Simulation summary

With r2SCAN ΔSCF on r2SCAN+rVV10 geometries, we obtain for a surface Ti atom (bonded to H and 8 Si, and to S of the adsorbate; level with the adsorbate-free surface's top heavy atom) beside reacted H2S (split into SH (on Si and Ti) and H (on Si and Ti)) on clean C54-TiSi2(001) (adsorbate coverage of 0.64 per nm²) (remark: its lab check passed, but had no case like this; the thin slab distorts; the surface is metastable, as it has a lower form; other products may be lower) a Ti 2p3/2 core-level shift with respect to the substrate line of 0.62 eV, an initial-state term of ΔEB(Ti 2p3/2) relative to the substrate line of 0.96 eV and a relaxation contribution to the Ti 2p3/2 chemical shift with respect to the substrate peak of -0.34 eV.
With r2SCAN ΔSCF on r2SCAN+rVV10 geometries, we obtain for a surface Ti atom (bonded to 3 O, and to N of the adsorbate; 0.6 Å above the adsorbate-free surface's top heavy atom) beside adsorbed atomic N on (111)-oriented TiN with O on every N site of the next growth layer and H attached to one of every three such O atoms (adsorbate coverage of 1.08 per nm²) (remark: its lab check passed, but had no case like this; an idealized termination; a bond of the surface opens) a Ti 2p3/2 core-level shift with respect to the substrate line of 1.12 eV, an initial-state term of ΔEB(Ti 2p3/2) relative to the substrate line of 0.55 eV and a relaxation contribution to the Ti 2p3/2 chemical shift with respect to the substrate peak of 0.57 eV.